Calculated properties

formula & case & functional & remark & XPS chemical shift of Co 2p3/2 from the substrate component [eV] & ΔBE_initial(Co 2p3/2) vs. substrate peak [eV] & final-state (screening) contribution to the Co 2p3/2 binding energy shift from the substrate line [eV] \\
\hline
bare Co(0001) & surface Co atom (bonded to 9 Co, and to 2 C of the adsorbate; 0.1 Å above the adsorbate-free surface's top heavy atom) beside intact adsorbed hexafluorobutadiene, coverage 1.19 per nm² & r2SCAN ΔSCF on r2SCAN+rVV10 geometries & its lab check passed, but had no case like this; about the mean of a spin-split line & 0.11 & -0.16 & 0.27 \\